Computed values

gaseous Ti(NMe2)2(OH) (name: bis(dimethylamido)(hydroxo)titanium) was studied in ωB97M-V//ωB97X-D3(BJ) (remark: not checked against measurements), where its vertical IE equals 6.36 eV and its adiabatic ionization energy (AIE) equals 6.16 eV.

gaseous GeMe(OH)3 (name: trihydroxy(methyl)germane) was studied in B2GP-PLYP-D3(BJ)//ωB97X-D3(BJ) (remark: not checked against measurements), where its vertical IE equals 10.94 eV and its adiabatic ionization energy (AIE) equals 10.15 eV.

gaseous BHEt2 (name: diethylborane) was studied in ωB97M-V//ωB97X-D3(BJ), where its vertical IE equals 10.49 eV and its adiabatic ionization energy (AIE) equals 9.57 eV.

Within CCSD(T)//ωB97X-D3(BJ), gaseous TaH (name: tantalum monohydride) (remark: not checked against measurements; includes a large, rough spin-orbit shift; a ground state's spin is unsure) is found to have a vertical IE of 7.32 eV and an adiabatic ionization energy (AIE) of 7.32 eV.

Within ωB97M-V//ωB97X-D3(BJ), gaseous SnF4(CO) (name: carbonyltetrafluorotin) (remark: not checked against measurements; probably too low, as the hole spreads too widely) is found to have a vertical IE of 14.35 eV.

gaseous SeOBr (name: bromooxoselenium) was studied in r²SCAN-D4//ωB97X-D3(BJ) (remark: not checked against measurements), where its vertical IE equals 9.40 eV, its adiabatic ionization energy (AIE) equals 9.37 eV and its vertical first electron affinity equals 1.69 eV.

Within r²SCAN-D4//ωB97X-D3(BJ), gaseous NbCl4(SMe) (name: tetrachloro(methanethiolato)niobium) (remark: not checked against measurements) is found to have a vertical IE of 9.49 eV, an adiabatic ionization energy (AIE) of 8.70 eV, a vertical first electron affinity of 2.41 eV, an adiabatic electron affinity Eea of 2.85 eV and a VDE of the anion of 2.96 eV.

gaseous ZnMe(NSi2H6) (name: (disilylamido)(methyl)zinc) was studied in CCSD(T)//ωB97X-D3(BJ) (remark: not checked against measurements), where its vertical IE equals 9.37 eV, its adiabatic ionization energy (AIE) equals 8.83 eV, its adiabatic electron affinity Eea equals 0.12 eV and its VDE of the anion equals 1.37 eV.

gaseous Mo(Me-amd)2 (name: bis(N,N'-dimethylacetamidinato)molybdenum) was studied in ωB97M-V//ωB97X-D3(BJ) (remark: not checked against measurements), where its vertical IE equals 5.88 eV and its adiabatic ionization energy (AIE) equals 5.44 eV.

Within PBE0-D3(BJ)//ωB97X-D3(BJ), gaseous Ti(OMe)4 (name: tetramethoxotitanium) (remark: not checked against measurements) is found to have a vertical IE of 9.29 eV, an adiabatic ionization energy (AIE) of 8.69 eV, an adiabatic electron affinity Eea of 0.32 eV and a VDE of the anion of 1.15 eV.

gaseous S(OH) (name: hydroxosulfur) was studied in CCSD(T)//ωB97X-D3(BJ) (remark: not checked against measurements), where its vertical IE equals 9.61 eV, its adiabatic ionization energy (AIE) equals 9.44 eV, its vertical first electron affinity equals 1.34 eV, its adiabatic electron affinity Eea equals 1.60 eV and its VDE of the anion equals 1.77 eV.

gaseous AlMeF2 (name: difluoro(methyl)aluminium) was studied in PBE0-D3(BJ)//ωB97X-D3(BJ), where its vertical IE equals 11.81 eV and its adiabatic ionization energy (AIE) equals 10.65 eV.

Within PBE0-D3(BJ)//ωB97X-D3(BJ), gaseous PH2(NH2) (name: aminophosphine) (remark: not checked against measurements) is found to have a vertical IE of 9.73 eV and an adiabatic ionization energy (AIE) of 8.38 eV.

Within CCSD(T)//ωB97X-D3(BJ), gaseous CF3OCF3 (name: bis(trifluoromethyl) ether) is found to have a vertical IE of 14.34 eV and an adiabatic ionization energy (AIE) of 13.08 eV.

Within PBE0-D3(BJ)//ωB97X-D3(BJ), gaseous WOCl4(AsH3) (name: (arsine)tetrachlorooxotungsten) (remark: not checked against measurements) is found to have a vertical IE of 10.12 eV, a vertical first electron affinity of 3.15 eV, an adiabatic electron affinity Eea of 3.39 eV and a VDE of the anion of 3.60 eV.

gaseous SiH3(NH2) (name: aminosilane) was studied in B2GP-PLYP-D3(BJ)//ωB97X-D3(BJ) (remark: not checked against measurements), where its vertical IE equals 9.99 eV and its adiabatic ionization energy (AIE) equals 9.44 eV.

gaseous PbF (name: lead monofluoride) was studied in CCSD(T)//ωB97X-D3(BJ) (remark: not checked against measurements), where its vertical IE equals 7.57 eV, its adiabatic ionization energy (AIE) equals 7.50 eV, its vertical first electron affinity equals 0.88 eV, its adiabatic electron affinity Eea equals 0.97 eV and its VDE of the anion equals 1.03 eV.

gaseous AsH(tBu) (name: (tert-butyl)hydridoarsenic) was studied in CCSD(T)//ωB97X-D3(BJ) (remark: not checked against measurements), where its vertical IE equals 8.30 eV, its adiabatic ionisation energy to the rearranged cation equals 7.76 eV, its vertical first electron affinity equals 1.05 eV, its adiabatic electron affinity Eea equals 1.15 eV and its VDE of the anion equals 1.14 eV.

Within ωB97M-V//ωB97X-D3(BJ), gaseous SiH(NH2)2 (name: diamidohydridosilicon) (remark: not checked against measurements) is found to have a vertical IE of 7.13 eV, an adiabatic ionization energy (AIE) of 5.73 eV, a vertical first electron affinity of 0.09 eV, an adiabatic electron affinity Eea of 0.87 eV and a VDE of the anion of 1.73 eV.

gaseous Ir(C2H4)(CO) (name: carbonyl(ethylene)iridium) was studied in B2GP-PLYP-D3(BJ)//ωB97X-D3(BJ) (remark: not checked against measurements), where its vertical IE equals 8.14 eV, its adiabatic ionization energy (AIE) equals 7.68 eV, its vertical first electron affinity equals 1.35 eV, its adiabatic electron affinity Eea equals 1.91 eV and its VDE of the anion equals 2.24 eV.

Within r²SCAN-D4//ωB97X-D3(BJ), gaseous VMe3 (name: trimethylvanadium) (remark: not checked against measurements) is found to have a vertical IE of 7.65 eV, an adiabatic ionisation energy to the rearranged cation of 6.73 eV, a vertical first electron affinity of 0.72 eV, an adiabatic electron affinity Eea of 0.99 eV and a VDE of the anion of 1.20 eV.

gaseous BiF (name: bismuth monofluoride) was studied in PBE0-D3(BJ)//ωB97X-D3(BJ) (remark: not checked against measurements), where its vertical IE equals 8.46 eV, its adiabatic ionization energy (AIE) equals 8.43 eV, its vertical first electron affinity equals 1.27 eV, its adiabatic electron affinity Eea equals 1.40 eV and its VDE of the anion equals 1.42 eV.

Within B2GP-PLYP-D3(BJ)//ωB97X-D3(BJ), gaseous Ni(CO)3(CNMe) (name: tricarbonyl(methyl isocyanide)nickel) (remark: not checked against measurements; the double hybrid and the other functionals disagree) is found to have a vertical IE of 9.64 eV and an adiabatic ionization energy (AIE) of 9.35 eV.

gaseous BO(OH) (name: hydroxooxoboron) was studied in r²SCAN-D4//ωB97X-D3(BJ) (remark: not checked against measurements), where its vertical IE equals 12.12 eV and its adiabatic ionization energy (AIE) equals 11.74 eV.

Within PBE0-D3(BJ)//ωB97X-D3(BJ), gaseous IrH3 (name: iridium trihydride) (remark: not checked against measurements; includes a large, rough spin-orbit shift) is found to have a vertical IE of 8.93 eV.

gaseous ZnMe(Me-amd) (name: (N,N'-dimethylacetamidinato)(methyl)zinc) was studied in ωB97M-V//ωB97X-D3(BJ) (remark: not checked against measurements), where its vertical IE equals 7.52 eV and its adiabatic ionization energy (AIE) equals 7.32 eV.

Within ωB97M-V//ωB97X-D3(BJ), gaseous IrMe (name: methyliridium) (remark: not checked against measurements) is found to have a vertical IE of 8.32 eV, an adiabatic ionization energy (AIE) of 8.30 eV, a vertical first electron affinity of 0.91 eV, an adiabatic electron affinity Eea of 0.97 eV and a VDE of the anion of 0.96 eV.

Within r²SCAN-D4//ωB97X-D3(BJ), gaseous PtOF2 (name: difluorooxoplatinum) (remark: not checked against measurements) is found to have a vertical IE of 11.15 eV, an adiabatic ionization energy (AIE) of 10.61 eV, a vertical first electron affinity of 3.01 eV, an adiabatic electron affinity Eea of 3.68 eV and a VDE of the anion of 3.87 eV.

Within ωB97M-V//ωB97X-D3(BJ), gaseous SnH2(PMe3) (name: dihydrido(trimethylphosphine)tin) (remark: not checked against measurements) is found to have a vertical IE of 7.38 eV, an adiabatic ionization energy (AIE) of 6.78 eV, an EA_ad (anion is a loosely bound fragment complex) of 0.30 eV and a VDE (fragmented anion, loosely held together) of 1.38 eV.

Within B2GP-PLYP-D3(BJ)//ωB97X-D3(BJ), gaseous AlH(OtBu) (name: (tert-butoxo)hydridoaluminium) (remark: not checked against measurements) is found to have a vertical IE of 7.39 eV, an adiabatic ionisation energy to the rearranged cation of 6.60 eV, a vertical first electron affinity of 0.62 eV, an adiabatic electron affinity Eea of 1.02 eV and a VDE of the anion of 1.39 eV.

gaseous MgHEt (name: ethylhydridomagnesium) was studied in r²SCAN-D4//ωB97X-D3(BJ) (remark: not checked against measurements), where its vertical IE equals 8.24 eV and its adiabatic ionization energy (AIE) equals 7.74 eV.

Within ωB97M-V//ωB97X-D3(BJ), gaseous ClNO (name: nitrosyl chloride) (remark: not checked against measurements) is found to have a vertical IE of 11.26 eV, an adiabatic ionization energy (cation is a weakly bound complex of fragments) of 10.53 eV, a vertical first electron affinity of 1.16 eV and an EA_ad (anion is a loosely bound fragment complex) of 2.23 eV.